We ran r2SCAN on CaCu2SiSe3Te in Ama2, no. 40 (remark: doubtful) and found that its orientationally averaged effective hole mass (harmonic average) is 0.371 m_0.
We ran TM on BaCaNH in P6_3mc, no. 186 (+2.4% uniaxial strain along [0001], other dimensions held) (remark: doubtful) and found that its orientationally averaged effective hole mass (harmonic average) is 1.770 m_0.